Computed values

When the 180° (010) wall between ferroelectric domains of Pca21 orthorhombic Hf0.5Zr0.5O2 (with the tetragonal pattern reversed and the polar layers shifted by half a cell, cations ordered in planes that alternate along c) is calculated with r2SCAN+rVV10, the average bond length of Hf in the domain interior is 2.144 angstrom, the average bond length of Zr in the domain interior is 2.159 angstrom, the mean Hf bond length at the domain wall is 2.144 angstrom, the mean Zr bond length at the domain wall is 2.161 angstrom, the mean bond length about Hf atoms at the energy maximum along the wall-migration path is 2.128 angstrom and the mean bond length about Zr atoms at the energy maximum along the wall-migration path is 2.142 angstrom.